Simulation summary

| Formula | Space group | Theory | Result |
|---|---|---|---|
| Zr5O2N | C2/c | r²SCAN | states at the Fermi level per eV per atom of its element (Zr 4d) 0.56; states at the Fermi level per eV per atom of its element (O 2p) 0.084; states at the Fermi level per eV per atom of its element (N 2p) 0.084 |
| BaMg2As2 | I4/mmm, #139 | r2SCAN+rVV10 shifted to the HSE06 gap | refractive index at 589 nm (across c) 3.35; refractive index at 589 nm (along c) 3.74 |
| Ho(TeO3)Cl | Pnma, #62 | r²SCAN | bulk over shear modulus 2.13; longitudinal sound speed 3.69 km/s; transverse sound speed 1.98 km/s; mean sound speed 2.21 km/s; Debye temperature 246 K; minimum lattice thermal conductivity 0.59 W/(m K) |
| GdGaF6 | R-3, #148 | r²SCAN | electrons per atom (filled shells, Gd 5d) 0.9; band centre from the valence band top (filled shells, Gd 5d) -2.12 eV; electrons per atom (filled shells, Gd 4f) 7.1; band centre from the valence band top (filled shells, Gd 4f) -0.67 eV; electrons per atom (filled shells, Ga 4s) 0.4; band centre from the valence band top (filled shells, Ga 4s) -5.01 eV |
| Ti2IrTe6 | C2/m, #12 | r2SCAN+rVV10 | bulk modulus 31 GPa |
| Mn2As | P4/nmm | r²SCAN | colour CIELAB (L*) 74; colour CIELAB (a*) -1; colour CIELAB (b*) 3; colour CIELAB (C*) 3 |
| VBr3 (vanadium(III) bromide) | P-1, #2 | r2SCAN+U+rVV10 | electron effective mass 5.10 m_e |
| Ca3P2 (calcium phosphide) | C2/m, #12 | r2SCAN+rVV10 | mean Bader basin volume (Ca) 15.4 Å³; mean Bader basin volume (P) 44.2 Å³ |
| CuAsTe2 | Pnma, #62 | r2SCAN+rVV10 | field gradient Vzz (As) -11.5 ×10²¹ V/m²; field gradient's asymmetry (As) 0.11; quadrupole coupling size (As) 86.8 MHz; highest NQR line (As) 43.5 MHz; field gradient Vzz (Cu) -0.69 ×10²¹ V/m²; field gradient's asymmetry (Cu) 0.40 |
| Cu2Br13 | P-1 | r2SCAN+rVV10 | largest spin moment within a sphere 0.28 μB |
| Ba2AuZn | Amm2, #38 | r²SCAN | elastic constant (C44) 10.2 GPa; elastic constant (C55) 10.4 GPa; elastic constant (C66) 5.9 GPa |
| C19H10O3 | P-1, #2 | r2SCAN+rVV10 | volume 9.3 Å³/atom |
| Ti2Rh5Ge | Pbam, #55 | r²SCAN | formation energy -0.85 eV/atom |
| Cu3SnO4 | I-42m, #121 | r2SCAN+U | interband ε2 (3 eV) 1.6; interband ε2 (5 eV) 2.7 |
| Cs2SbI5 | I4mm | r2SCAN+rVV10 shifted to the HSE06 gap | refractive index at 589 nm (across c) 2.42; refractive index at 589 nm (along c) 2.06 |
| C2H3ClCu2N4S | C2/c, #15 | r2SCAN+rVV10 | theoretical band gap 2.47 eV |
| CaTiN2 | P4/nmm | r²SCAN | distance to the next valence band 0.00 eV |
| NpOsSi | Pnma, #62 | r²SCAN | sizes of spin moments (with spin-orbit coupling, Np) 3.00 μB |
| MgTa2Ru3 | P4/mmm, #123 | r²SCAN | field gradient Vzz (Mg) -0.20 ×10²¹ V/m²; field gradient's asymmetry (Mg) 0.00; quadrupole coupling size (Mg) 0.966 MHz; highest NQR line (Mg) 0.290 MHz; field gradient Vzz (Ta) 8.26 ×10²¹ V/m²; field gradient's asymmetry (Ta) 0.00 |
| Mg4NiRh | P4/mmm | r²SCAN | wavelength (dip in reflectance) 560 nm; reflectance (dip in reflectance) 49 % |
| AgAuS2 | C2/m | r2SCAN+rVV10 | elastic constant (C46) 4.7 GPa |
| CaAu8Al4 | I4/mmm | r²SCAN | interband ε2 (0.5 eV) 143; interband ε2 (0.75 eV) 60; interband ε2 (1 eV) 46; interband ε2 (1.25 eV) 35; interband ε2 (1.5 eV) 24; interband ε2 (2 eV) 13 |
| Ca2Ni3Cu4 | Fmmm, #69 | r²SCAN | width of hyperbolic range 0.00 eV; mean interband ε2 from 800 to 2500 nm 43 |
| MgPd3Au2 | Cmmm | r²SCAN | absorption of a small sphere in water (400 to 700 nm) 19 μm²/μm³; absorption of a small sphere in water (700 to 1350 nm) 5.5 μm²/μm³ |